DFT results

Crystal & Symmetry & Case & Functional & Remark & Result \\
\hline
FeCl2 (ferrous chloride) & - & freestanding sheet, lattice parameters set to MgCl2 values & AM05 & - & density of states within about 0.2 eV of the Fermi level 1.206 states/eV per atom; spin polarisation near the Fermi level -100 %; largest spin moment on one atom 3.590 μB \\
La2WS6 & R-3 & at 4.5 GPa & WC & doubtful & density of states within about 0.2 eV of the Fermi level 0.233 states/eV per atom \\
SSeSn & P-3m1 & lattice parameters set to WSSe values & DFT-r2SCAN & - & density of states within about 0.2 eV of the Fermi level 0.460 states/eV per atom \\
rock salt scandium monoselenide & Fm-3m & - & DFT (LDA) & - & density of states within about 0.2 eV of the Fermi level 0.603 states/eV per atom; mean Fermi velocity 6.561 10⁵ m/s \\